DFT results

An O atom (neighbours Ga at 1.86 Å (which has 4 O), Zn at 1.86 Å (4 O), Ga at 1.90 Å (4 O)) in low-density amorphous InGaZnO4 (5.53 g/cm³) (defect-free, quenched sample 6) was studied in r2SCAN ΔSCF (remark: not checked against measurements; a learned potential made the glass), where its O 1s XPS binding energy shift vs. the mean over O atoms in the defect-free film equals -0.14 eV.